First-principles data

Within LAK on r²SCAN geometries, an O atom (bonded to 3 In, 1 Ga and 1 Zn; 3.91 Å from the defect) at an O vacancy (charge +2; the missing O was bonded to 2 Ga and 1 Zn; nearest metals Zn at 2.1 Å, Ga at 2.4 Å, Zn at 2.9 Å, Ga at 2.9 Å and In at 3.1 Å) in amorphous InGaZnO4 (remark: such values missed their lab check; a learned potential made the glass) is found to have a quadrupole coupling C_Q of ¹⁷O of 0.75 MHz. An O atom (bonded to 2 In and 2 Zn at 2.04 to 2.21 Å) in amorphous In-Zn mixed oxide with a molar In-to-Zn ratio of 1:1 (non-defective cell, melt-quench realization 7) was studied in r²SCAN with semicore states (remark: such values missed their lab check; a learned potential made the glass), where its quadrupole coupling C_Q of ¹⁷O equals -3.47 MHz. An O atom (bonded to 1 Ga and 2 Zn; 3.41 Å from the defect) at an O vacancy (charge +2; the missing O was bonded to 4 Zn; nearest metals Zn at 2.1 Å, Zn at 2.6 Å, Zn at 2.8 Å, Zn at 2.9 Å and Ga at 3.5 Å) in amorphous In-Ga-Zn oxide (In:Ga:Zn = 1:3:6) was studied in LAK on r²SCAN geometries (remark: such values missed their lab check; a learned potential made the glass), where its quadrupole coupling C_Q of ¹⁷O equals 4.61 MHz. An O atom (bonded to 2 Ga and 1 Zn at 1.85 to 1.92 Å) in amorphous Ga-Zn mixed oxide with a molar Ga-to-Zn ratio of 1:1 (non-defective cell, melt-quench realization 4) was studied in LAK on r²SCAN geometries (remark: such values missed their lab check; a learned potential made the glass), where its quadrupole coupling C_Q of ¹⁷O equals 5.55 MHz.